compound  system  functional  remark  result
AlHCl* → AlH* + Cl* on the Al-terminated Ni<sub>2</sub>Al<sub>3</sub>(10-11) surface  -  harmonic transition-state theory on optB88-vdW//rev-vdW-DF2  the same calculation in rev-vdW-DF2 missed its lab check on barriers  log10(k<sub>1</sub>/s⁻¹), forward step, T = 200 °C 10.2; log10(k<sub>1</sub>/s⁻¹), forward step, T = 300 °C 10.6; log10(k<sub>1</sub>/s⁻¹), forward step, T = 400 °C 10.9; 300 °C reverse rate constant per site at unit coverages, log10(k/s⁻¹) 7.8
MoOCl<sub>4</sub>* → MoCl<sub>4</sub>* + O* on Mo(321) already carrying 16.2 × 10¹⁴ B adatoms/cm²  cell cross-section 1.11 nm^2  harmonic transition-state theory on r²SCAN+rVV10//rev-vdW-DF2  the same calculation in rev-vdW-DF2 missed its lab check on clean surfaces' barriers; it may split as it lands; the search may have missed a lower arrangement of the layer; the barrier may be far too high, as the top wasn't joined to the reactant; no saddle, as the path falls straight to the products; may be too fast, as any rise to the separated fragments isn't counted  log10(k<sub>1</sub>/s⁻¹), forward step, T = 200 °C 7.4; log10(k<sub>1</sub>/s⁻¹), forward step, T = 300 °C 8.2; log10(k<sub>1</sub>/s⁻¹), forward step, T = 400 °C 8.8
reaction Ru(cymene)(tmm)* → Ru(CH2C(CH)CH2)(cymene)* + H* on Ru(0001) precovered with 7.5 CO per nm²  1.59 nm² cell, cymene: p-cymene, tmm: trimethylenemethane  harmonic transition-state theory on optB88-vdW//rev-vdW-DF2  the same calculation in rev-vdW-DF2 missed its lab check on clean surfaces' barriers; a lower path may have been missed; may be too fast, as any rise to the separated fragments isn't counted  log10(k<sub>1</sub>/s⁻¹), forward step, T = 200 °C 9.9; log10(k<sub>1</sub>/s⁻¹), forward step, T = 300 °C 10.4; log10(k<sub>1</sub>/s⁻¹), forward step, T = 400 °C 10.8
reaction Ti(CH3)2(NH3)Cp2* → Ti(CH3)(NH3)Cp2* + CH3* on N/Ti-terminated TiN(100)  -  harmonic transition-state theory on RPBE//rev-vdW-DF2  -  log10(k<sub>1</sub>/s⁻¹), forward step, T = 200 °C 6.3; log10(k<sub>1</sub>/s⁻¹), forward step, T = 300 °C 7.6; log10(k<sub>1</sub>/s⁻¹), forward step, T = 400 °C 8.5; 300 °C reverse rate constant per site at unit coverages, log10(k/s⁻¹) 1.2
dissociation of adsorbed HI into adsorbed H and I on Si/Ti-terminated Ti<sub>5</sub>Si<sub>3</sub>(0001)  -  harmonic transition-state theory on rev-vdW-DF2  this method missed its lab check on barriers; the program warned about an electronic state; the saddle is mainly another motion than the bond's breaking  log10(k<sub>1</sub>/s⁻¹), forward step, T = 200 °C 12.1; log10(k<sub>1</sub>/s⁻¹), forward step, T = 300 °C 12.2; log10(k<sub>1</sub>/s⁻¹), forward step, T = 400 °C 12.3; 300 °C reverse rate constant per site at unit coverages, log10(k/s⁻¹) -16.9; common logarithm of the reaction probability per molecule striking the surface from the gas at 300 °C 0.0
reaction Rh(MeCp)(chd)* + H* → Rh(chd)* + MeCpH* on Rh(211) precovered with 11.2 H per nm²  1.78 nm² cell, MeCpH: 1-methylcyclopentadiene, chd: 1,3-cyclohexadiene  harmonic transition-state theory on r²SCAN+rVV10//rev-vdW-DF2  the same calculation in rev-vdW-DF2 missed its lab check on clean surfaces' barriers; an adsorbate's ring lies on the surface, and has nearly left its metal; the barrier may be too low, as DFT didn't follow the whole path; only an estimate, as no saddle converged; the slab's lower magnetic state isn't used; may be too fast, as any rise to the separated fragments isn't counted  log10 of the forward rate constant in s⁻¹ at 200 °C, per site at unit coverages 1.5; log10 of the forward rate constant in s⁻¹ at 300 °C, per site at unit coverages 3.6; log10 of the forward rate constant in s⁻¹ at 400 °C, per site at unit coverages 5.2
reaction Ir(CH2CHCHCH2)(Cp)* → Ir(CH2CHCHCH2)* + (Cp)* on Ir(111) precovered with 1.9 (Cp) per nm²  cell cross-section 1.61 nm^2  harmonic transition-state theory on optB88-vdW//rev-vdW-DF2  the same calculation in rev-vdW-DF2 missed its lab check on clean surfaces' barriers; the layer has a lower arrangement that the search missed; DFT didn't follow the whole path; may be too fast, as any rise to the separated fragments isn't counted  log10(k<sub>1</sub>/s⁻¹), forward step, T = 200 °C 2.8; log10(k<sub>1</sub>/s⁻¹), forward step, T = 300 °C 4.7; log10(k<sub>1</sub>/s⁻¹), forward step, T = 400 °C 6.0
ZrCl* to Zr* + Cl* step over Al-terminated D023 ZrAl<sub>3</sub>(110)  -  harmonic transition-state theory on rev-vdW-DF2  this method missed its lab check on barriers  log10(k<sub>1</sub>/s⁻¹), forward step, T = 200 °C -0.8; log10(k<sub>1</sub>/s⁻¹), forward step, T = 300 °C 1.5; log10(k<sub>1</sub>/s⁻¹), forward step, T = 400 °C 3.1; 300 °C reverse rate constant per site at unit coverages, log10(k/s⁻¹) 8.7
reaction Cu(acac)2* → Cu(acac)* + acac* on Al/Cu-terminated η2-CuAl(001) (axes b < c < a)  acac: acetylacetonate  harmonic transition-state theory on r²SCAN+rVV10//rev-vdW-DF2  the same calculation in rev-vdW-DF2 missed its lab check on barriers; it probably has a faster way to split  log10(k<sub>1</sub>/s⁻¹), forward step, T = 200 °C 8.4; log10(k<sub>1</sub>/s⁻¹), forward step, T = 300 °C 9.2; log10(k<sub>1</sub>/s⁻¹), forward step, T = 400 °C 9.7; 300 °C reverse rate constant per site at unit coverages, log10(k/s⁻¹) 2.3; common logarithm of the reaction probability per molecule striking the surface from the gas at 300 °C 0.0
SiCl<sub>2</sub>OCH<sub>3</sub>* dissociation to SiClOCH<sub>3</sub>* + Cl* over Si-terminated HfSi(210) (lattice constants b < c < a)  -  harmonic transition-state theory on r²SCAN+rVV10//rev-vdW-DF2  the same calculation in rev-vdW-DF2 missed its lab check on barriers  log10(k<sub>1</sub>/s⁻¹), forward step, T = 200 °C 12.0; log10(k<sub>1</sub>/s⁻¹), forward step, T = 300 °C 12.1; log10(k<sub>1</sub>/s⁻¹), forward step, T = 400 °C 12.2; 300 °C reverse rate constant per site at unit coverages, log10(k/s⁻¹) 10.6
SiF<sub>2</sub>N(CH<sub>3</sub>)<sub>2</sub>* → SiFN(CH<sub>3</sub>)<sub>2</sub>* + F* on the Si-terminated Mo<sub>5</sub>Si<sub>3</sub>(110) surface  -  harmonic transition-state theory on RPBE//rev-vdW-DF2  -  log10(k<sub>1</sub>/s⁻¹), forward step, T = 200 °C 9.1; log10(k<sub>1</sub>/s⁻¹), forward step, T = 300 °C 10.0; log10(k<sub>1</sub>/s⁻¹), forward step, T = 400 °C 10.7; 300 °C reverse rate constant per site at unit coverages, log10(k/s⁻¹) 9.1
reaction Al(CH3CH(CH2)CH3)2* + Ni(tmeda)Cl2* → Al(CH3CH(CH2)CH3)2Cl* + Ni(tmeda)Cl* on Al/Ni-terminated NiAl(110)  tmeda: tetramethylethylenediamine  harmonic transition-state theory on optB88-vdW//rev-vdW-DF2  the same calculation in rev-vdW-DF2 missed its lab check on barriers; the path may rise further; only an estimate, as no saddle converged; further bonds break past the saddle  log10 of the forward rate constant in s⁻¹ at 200 °C, per site at unit coverages 9.2; log10 of the forward rate constant in s⁻¹ at 300 °C, per site at unit coverages 9.6; log10 of the forward rate constant in s⁻¹ at 400 °C, per site at unit coverages 10.0; 300 °C reverse rate constant per site at unit coverages, log10(k/s⁻¹) 1.0
reaction cyclo[CCHCHCHCH]* → CHCHCHCHC* on Al/Cu-terminated θ-CuAl2(101)  -  harmonic transition-state theory on RPBE//rev-vdW-DF2  -  log10(k<sub>1</sub>/s⁻¹), forward step, T = 200 °C -4.6; log10(k<sub>1</sub>/s⁻¹), forward step, T = 300 °C -1.5; log10(k<sub>1</sub>/s⁻¹), forward step, T = 400 °C 0.7; log10 of the reverse rate coefficient in s⁻¹ at 300 °C 6.7
reaction NiCp(NO)* → Ni(NO)* + (Cp)* on Ni-terminated δ-Ni2Si(100) (axes b < a < c) precovered with 3.8 Cl per nm²  cell cross-section 1.05 nm^2  harmonic transition-state theory on rev-vdW-DF2  this method missed its lab check on clean surfaces' barriers; the layer rearranges into a higher form than its reference, and a lower one may exist; an adsorbate's ring lies on the surface, and has nearly left its metal; the barrier may be too high, as the path starts above the reactants' lowest state; may be too fast, as any rise to the separated fragments isn't counted  log10(k<sub>1</sub>/s⁻¹), forward step, T = 200 °C 0.4; log10(k<sub>1</sub>/s⁻¹), forward step, T = 300 °C 2.8; log10(k<sub>1</sub>/s⁻¹), forward step, T = 400 °C 4.4
reaction Ni(tmeda)* → Ni* + tmeda* on Ni/Si-terminated NiSi(010) (axes b < a < c)  tmeda: tetramethylethylenediamine  harmonic transition-state theory on optB88-vdW//rev-vdW-DF2  the same calculation in rev-vdW-DF2 missed its lab check on barriers  log10(k<sub>1</sub>/s⁻¹), forward step, T = 200 °C 6.6; log10(k<sub>1</sub>/s⁻¹), forward step, T = 300 °C 7.8; log10(k<sub>1</sub>/s⁻¹), forward step, T = 400 °C 8.7; 300 °C reverse rate constant per site at unit coverages, log10(k/s⁻¹) 10.9
the reaction NiCl2* + BH2* → NiCl* + BH2Cl* on Ni(111)  -  harmonic transition-state theory on RPBE//rev-vdW-DF2  only an estimate, as no saddle converged  log10 of the forward rate constant in s⁻¹ at 200 °C, per site at unit coverages 7.3; log10 of the forward rate constant in s⁻¹ at 300 °C, per site at unit coverages 8.1; log10 of the forward rate constant in s⁻¹ at 400 °C, per site at unit coverages 8.7; 300 °C reverse rate constant per site at unit coverages, log10(k/s⁻¹) 12.1